crystal; space group; system; functional; result
trigonal ZrTiS2Se2; No. 164; -; LDA; "DOS near EF (about ±0.4 eV) 0.221 states/eV per atom; isotropic shear modulus μ (Hill approximation) 35.34 GPa; E_VRH 85.65 GPa; elastic modulus C11 137.5 GPa; elastic modulus C12 30.29 GPa; elastic modulus C13 16.81 GPa"
monoclinic FeTi2S4(001) slab; No. 12; 10.1 Å thick film; GGA-PBEsol; surface formation energy 1.7 J/m²
orthorhombic Hf2TiCN2; No. 44; neutral N antisite on the C site, 30-atom host supercell; GGA-PBE; DOS near EF (about ±0.4 eV) 0.323 states/eV per atom
rhombohedral TiMoC2(11-20) slab; No. 166; 9.1 Å thick film; GGA-PBEsol; surface formation energy 3.2 J/m²